DFT results

Ti6PdAu (space group Pm-3), Cu substituting for Pd, 1 in 4
functional: DFT-r2SCAN
density of states within about 0.4 eV of the Fermi level: 1.121 states/eV per atom

Ba₂LaFe₃O₉ (space group P-3m1, no. 164), neutral La_Ba center, supercell of 45 atoms
functional: DFT-HSE06
density of states within about 0.4 eV of the Fermi level: 0.080 states/eV per atom
spin polarisation near the Fermi level: 100 %
net spin moment of the cell: 40 μB
largest spin moment on one atom: 3.963 μB

Ni₂BiSbAs₂ (space group P2₁, no. 4)
functional: DFT-PBEsol
density of states within about 0.4 eV of the Fermi level: 0.437 states/eV per atom

La₃Pt₇Ag₂ (space group C2/m, no. 12), neutral v_La center (20-fold site), supercell of 36 atoms
functional: DFT-PBEsol
density of states within about 0.4 eV of the Fermi level: 0.561 states/eV per atom

Ag₃SF₂ (space group C2/m, no. 12), Br_S center, 1-in-5 replacement
functional: vdW-DF-C09
density of states within about 0.4 eV of the Fermi level: 0.295 states/eV per atom

tantalum disulfide (TaS₂) (space group R-3m, no. 166), O_S center, doped with 3.12% oxygen
functional: optB88-vdW
remark: doubtful: a reported test of magnetic order or of stability may not show what is said of it
density of states within about 0.4 eV of the Fermi level: 0.365 states/eV per atom

CuO (space group P42/mmc)
functional: DFT (LDA)
density of states within about 0.4 eV of the Fermi level: 0.550 states/eV per atom

RhCo2Ni3Al6 (space group P4/mmm), neutral Co vacancy, 48-atom cell
functional: DFT-PBEsol
density of states within about 0.4 eV of the Fermi level: 0.475 states/eV per atom
spin polarisation near the Fermi level: 2.88 %
net spin moment of the cell: 2.189 μB
largest spin moment on one atom: 0.417 μB

MnPt₁₄Pd (space group P4/mmm, no. 123)
functional: HISS
density of states within about 0.4 eV of the Fermi level: 0.520 states/eV per atom
spin polarisation near the Fermi level: -47.91 %
largest spin moment on one atom: 4.405 μB

YPtCuGa₂ (space group P4/nmm, no. 129), Pd_Pt center, 1-in-6 replacement
functional: DFT-PBEsol
remark: doubtful: it relaxed to a cell whose proportions differ from the given one's by over 8%
density of states within about 0.4 eV of the Fermi level: 0.494 states/eV per atom

A15 Nb₃Pt, Lu_Pt center, 1-in-8 replacement
functional: HSE12s
density of states within about 0.4 eV of the Fermi level: 0.781 states/eV per atom

Ti₃C₂O (space group C2/m, no. 12), vanadium-for-Ti substitution (site 1 of 2), 1-in-18 replacement
functional: DFT-HSE06
density of states within about 0.4 eV of the Fermi level: 0.253 states/eV per atom

aluminum diboride (AlB₂) (space group P6/mmm, no. 191), O_B center, doped with 6.25% oxygen
functional: DFT-PBEsol
density of states within about 0.4 eV of the Fermi level: 0.138 states/eV per atom

VPdNi₄ (space group F-43m, no. 216), Au_Pd center, 1-in-4 replacement
functional: HISS
density of states within about 0.4 eV of the Fermi level: 0.542 states/eV per atom

Ca₂Pd₃Si (space group R-3m, no. 166)
functional: WC
density of states within about 0.4 eV of the Fermi level: 0.371 states/eV per atom

TiSn₂PtSe₈ (space group P2/m, no. 10), neutral Pt_Se center (next to 2 Sn and 1 Ti), supercell of 24 atoms
functional: BEEF-vdW
density of states within about 0.4 eV of the Fermi level: 0.235 states/eV per atom